{"compound": "Ti₅Cr₄GeO₁₈", "space_group": "P-1", "method": "r2SCAN+U, with HSE06's ε∞", "maximum zone-center phonon frequency with LO-TO splitting [cm^-1]": 870, "zero-frequency birefringence": 1.84}
{"compound": "strontium chromium vanadium oxide (Sr₂CrVO₆)", "space_group": "Fm-3m", "method": "r2SCAN+U, with HSE06's ε∞", "maximum zone-center phonon frequency with LO-TO splitting [cm^-1]": 788, "largest principal refractive index": 2.48}